{"compound": "tetragonal BrIK4O", "space_group": "No. 107", "method": "MGGAC", "calculated E_g (direct) [eV]": 2.126}
{"compound": "monoclinic ClH2LuS2", "space_group": "No. 11", "method": "MGGAC", "calculated E_g (direct) [eV]": 3.151}